Computed values

Calculations on Ni3Ge (P63/mmc) with r2SCAN meta-GGA (remark: metallic, and in good metals electrons carry most of the heat) yield an electronic part of the thermal conductivity at 300 K derived from the electrical resistivity via the W–F law of 55 W/mK, a B/G of 2.95, a longitudinal speed of sound of 5.78 km/s, a vt of 2.79 km/s, an average acoustic velocity of 3.14 km/s, a Debye temperature TD of 420 K and a glass limit of κ_lat of 1.3 W/mK.

With r2SCAN meta-GGA, we obtain for Ag1 Au1 Hf2 (P4mm, tetragonal) a G of 61.6 GPa, a Young modulus of 161 GPa, a transverse contraction ratio of 0.31, a crystal density of 14.3 g/cm^3, a bulk modulus of elasticity of 140 GPa and an elastic anisotropy (universal index) of 0.94.